Calculated properties

When an O atom (bonded to 2 In and 1 Ga; 3.17 Å from the defect) at an O vacancy (charge +2; the missing O was bonded to 1 In and 2 Ga; nearest metals In at 2.2 Å, Ga at 2.4 Å, Ga at 3.2 Å, In at 3.7 Å and Ga at 3.8 Å) in amorphous indium gallium zinc oxide with an atomic ratio of In:Ga:Zn = 3:2:1 is calculated with r²SCAN (remark: such values missed their lab check; a learned potential made the glass), the ¹⁷O quadrupolar coupling constant C_Q is 4.83 MHz and the η (EFG) is 0.54. When the etch reaction NiF2(s) + 2 CH3OH(g) → Ni(OCH3)2(g) + 2 HF(g) of bulk NiF2 (P42/mnm) is calculated with rev-vdW-DF2//r²SCAN+rVV10 (remark: only r2SCAN+rVV10 has a lab check's verdict), the overall energy of reaction per atom etched is 2.42 eV. When Sr on Ga's site in β-Ga2O3 (C2/m) (octahedral Ga site, charge -1, no free-carrier scattering, 1e20 defects/cm³) is calculated with r²SCAN + T-matrix and Boltzmann transport (remark: this method missed its lab check on dopants that give free carriers; the defect's scattering is probably a little low; the longest shear waves are probably too slow), the average phonon-defect scattering rate at 1 THz due to force-constant changes only is 0.69 ns⁻¹. When an In atom (with a share of the trapped electrons; neighbours O at 2.11, 2.22 and 2.59 Å; nearest metal Zn at 2.64 Å; 3.1 Å from the defect) at interstitial H (charge -1; as a hydroxyl; nearest metals In at 2.6 Å, In at 2.6 Å, Ga at 2.7 Å, Ga at 2.8 Å and Ga at 3.0 Å) in amorphous indium gallium zinc oxide with an atomic ratio of In:Ga:Zn = 1:2:1 is calculated with r²SCAN (remark: a learned potential made the glass; metals trap two of the electrons, and in HSE06 such forms are almost never as stable as charge +1; includes a lasting rearrangement of the glass), the number of s electrons gained within the atom's sphere on introducing the defect is 0.31. We ran r²SCAN+rVV10 on a C atom (bonded to H, 2 C and Mo; C-C 1.47 to 1.48 Å, C-Mo 2.23 Å) of intact adsorbed Mo(C6H6)2 on pristine Ru(0001) (0.99 nm⁻² coverage) (remark: partly dissociated, with a bond stretched by over 18%; at best metastable, as a reacted form is lower) and found that its interatomic distance between bonded C and H atoms is 1.09 angstrom and its vertical distance above the highest heavy atom of the adsorbate-free surface is 2.8 angstrom. When a Ga atom (bonded to 5 O; 3.90 Å from the defect) at an O vacancy (charge +2; the missing O was bonded to 3 Ga; nearest metals Ga at 2.7 Å, Ga at 2.7 Å, Ga at 3.3 Å, Zn at 3.3 Å and Ga at 3.3 Å) in Ga-Zn-O in the amorphous phase (Ga:Zn at. ratio 2:1) is calculated with r²SCAN (remark: such values missed their lab check; a learned potential made the glass), the ⁷¹Ga quadrupolar coupling constant C_Q is 4.5 MHz and the η (EFG) is 0.59. When the oxidation of SiH(SiH₃)(OH)-SiH₃ (a cluster analogue of silicon) at its Si-Si linkage by H₂O₂ plus HCl in aqueous media (nonconcerted oxidation, 3 additional explicit H₂O, 1 M preformed etchant complex) is calculated with LC-ωPBE-D3(BJ)/SMD//B3LYP-D4 (remark: this method missed its lab check), the ΔG of the reactant complex vs. separated reactants (25 °C) is 12.4 kJ mol⁻¹, the first transition-state Gibbs energy referenced to infinitely separated reactants (silicon–oxygen bond formation and 2 hydrogen transfers, 25 °C) is 46.7 kJ mol⁻¹, the Gibbs free energy of the intermediate (adduct) relative to the separated reactants at 25 °C is 38.9 kJ mol⁻¹, the Gibbs energy of the second transition state relative to the separated reactants (2 Si-O bonds form, Si-Si breaks, O-O breaks and H transfer, 25 °C) is 116.6 kJ/mol and the Gibbs free energy of the product complex relative to the separated reactants at 25 °C is -511.8 kJ mol⁻¹. We ran rev-vdW-DF2 on the reaction CHCHCCO* → CHCHC* + CO* on Ir(100) (remark: this method missed its lab check) and found that its barrier height from the adsorbed reactant to the transition state is 0.45 eV. When HfO₂:La (Pca2₁, 6.25% cation-site substitution, 1.56% of O sites vacant for charge balance) (biaxially strained (0%) (111) film, single Hf₃₀La₂O₆₃ SQS, coherent polarization reversal by exchange of the polar and nonpolar spacer layers) is calculated with LDA (remark: not checked against measurements), the reaction energy of polarization switching, E_final − E_initial, without dopant rearrangement is 30.2 meV per formula unit and the half the switched polarization along c is 49.9 μC cm⁻². When the pre-reactive complex for gas-phase ligand exchange between ScCl₃ and GeH₄ to form ScHCl₂ and GeH₃Cl (multiplicity = 1) is calculated with ωB97M-V//ωB97X-D3(BJ) (remark: not checked against measurements), the relative enthalpy ΔH at 298 K (isolated reactants taken as zero) is -40.1 kJ mol⁻¹. We ran RPBE ΔSCF on r²SCAN+rVV10 geometries on a Si atom (bonded to 3 H and N, and to 2 Cu of the surface) of intact adsorbed SiH3(NMe2) on pristine Cu(111) (1.14 nm⁻² coverage) (remark: not checked against measurements) and found that its core-level Si 2p3/2 binding-energy shift (relative to Si bonded to 3 H and N in gaseous SiH3(NMe2), after adding the adsorbate-free surface's work function) is -1.45 eV. When random substitution of nickel by chlorine in cubic NiAl (nickel monoaluminide) (Pm3̄m, #221) (Ni-site fraction 6%, overall site fraction 2.8/100) is calculated with PBEsol, the RMS atomic displacement from lattice sites is 0.12 angstrom and the largest principal strain against the perfect crystal at equal volume, in any cell, uncertain by up to 2 points is 0.8 %. When the band of the N-H stretch of hydrogen-bonded NH bonded to two Si (one mode per cell) at the reacting site after the step O-H* + HfCl4 → O-HfCl3* + HCl on β-Si3N4(0001) with 6.0 OH and 6.0 NH per nm² (1.5 nm² cell) is calculated with HSE06-D3(BJ) (remark: such values missed their lab check in r2SCAN+rVV10; the product may have lower forms), the vibrational frequency in the harmonic approximation is 3544 1/cm. We ran r²SCAN on HSE06 geometries on Mg on In's site next to interstitial F in bixbyite In2O3 (Ia-3) (charge -1, spin 1/2, on the In site with 6 O at a mean 2.18 Å, about C1 symmetry, nucleus: O with 3 In at 2.12 to 2.18 Å and 1 Mg at 2.19 Å, 2.61 Å from the atom with the most spin) (remark: a lower, rearranged state exists) and found that its CQ(¹⁷O) is 1.37 MHz and its integrated spin magnetization in the atom's Voronoi volume is 0.093 electrons. When the sublimation 1/2 Ti2(thd)2(OiPr)6(s) → TiC20H40O5(g) (molecular crystal, space group P1̄, 1 formula unit per primitive cell, hypothetical structure derived from the Hf analogue, idealized ordered version of a disordered crystal) is calculated with r²SCAN+rVV10//rev-vdW-DF2 (remark: the same calculation in rev-vdW-DF2 missed its lab check on differences between like compounds), the magnitude of the static lattice energy (vibrations neglected) is 180.5 kJ mol⁻¹ and the Δ_subH at 298 K is 176.5 kJ mol⁻¹. We ran PBEsol on ZrO₂:Er (Pca2₁, 6.25% cation-site substitution, 1.56% of O sites vacant for charge balance) ((111)-oriented film at -2% epitaxial strain, biaxial, one Zr₃₀Er₂O₆₃ special quasirandom structure, uniform switching through the t-phase) (remark: the same calculation in r2SCAN+rVV10 missed its lab check; real films switch at far lower fields) and found that its intrinsic Ec from the steepest slope of the path (forward) is 7.8 MV/cm and its intrinsic coercive field from max. dE/dP along the path, backward switching is 6.0 MV/cm.